DFT results

strontium monoaluminate (Fd-3m) by PET-MAD-S 1.6+D3(BJ) (machine-learned potential) => shear modulus (Hill average) 34.41 GPa, Young's modulus (Hill average) 96.44 GPa, elastic constant C11 179.2 GPa, elastic constant C12 154.1 GPa, elastic constant C44 65.71 GPa, Poisson's ratio (Hill average) 0.401
GaAl<sub>3</sub>Ba<sub>2</sub>O<sub>8</sub> (P1) by DFT (PBEsol) => shear modulus (Hill average) 38.54 GPa, Young's modulus (Hill average) 99.76 GPa, highest zone-centre vibration of the computed cell 885.0 cm⁻¹, Poisson's ratio (Hill average) 0.294, longitudinal speed of sound in a polycrystal 5.498 km/s, transverse speed of sound in a polycrystal 2.969 km/s
PtHfGe (P6<sub>3</sub>mc) by PET-MAD-S 1.6 (machine-learned potential) => shear modulus (Hill average) 53.51 GPa, Young's modulus (Hill average) 143.8 GPa, energy relative to the F-43m structure 80.41 meV/atom, Poisson's ratio (Hill average) 0.344, longitudinal speed of sound in a polycrystal 4.008 km/s, transverse speed of sound in a polycrystal 1.956 km/s
BiSc<sub>6</sub>Sb<sub>3</sub>Te<sub>2</sub> (C2) by PET-OMat-S (machine-learned potential) => shear modulus (Hill average) 31.61 GPa, Young's modulus (Hill average) 80.80 GPa, highest zone-centre vibration of the computed cell 208.3 cm⁻¹, energy of mixing from Sc3Sb2Te and Sc3Bi2Te in the Immm structure 0.025 meV/atom, Poisson's ratio (Hill average) 0.278, longitudinal speed of sound in a polycrystal 4.184 km/s
Ga<sub>2</sub>InZn<sub>3</sub>Pd<sub>3</sub>Rh<sub>3</sub> (Cmm2) by PET-OMat-S (machine-learned potential) => shear modulus (Hill average) 45.37 GPa, Young's modulus (Hill average) 123.5 GPa, highest zone-centre vibration of the computed cell 220.6 cm⁻¹, energy of mixing from RhPdZnGa and RhPdZnIn in the P4mm structure 16.13 meV/atom, Poisson's ratio (Hill average) 0.361, longitudinal speed of sound in a polycrystal 4.544 km/s
In<sub>4</sub>CdSb<sub>4</sub>S (R3m) by PET-OMAD-S (machine-learned potential) => shear modulus (Hill average) 18.92 GPa, Young's modulus (Hill average) 49.27 GPa, elastic constant C11 69.80 GPa, elastic constant C12 26.37 GPa, elastic constant C13 25.40 GPa, elastic constant C33 79.59 GPa
Zr2CO (P4mm) by SevenNet-l3i5 (machine-learned potential) => shear modulus (Hill average) 85.99 GPa, Young's modulus (Hill average) 227.9 GPa, elastic constant C11 356.9 GPa, elastic constant C12 218.4 GPa, elastic constant C13 127.4 GPa, elastic constant C33 317.0 GPa
Au<sub>2</sub>SiBi<sub>2</sub> (P2<sub>1</sub>/m) by PET-OMAD-S (machine-learned potential) => shear modulus (Hill average) 7.76 GPa, Young's modulus (Hill average) 22.20 GPa, highest zone-centre vibration of the computed cell 333.5 cm⁻¹, Poisson's ratio (Hill average) 0.431, longitudinal speed of sound in a polycrystal 2.355 km/s, transverse speed of sound in a polycrystal 0.818 km/s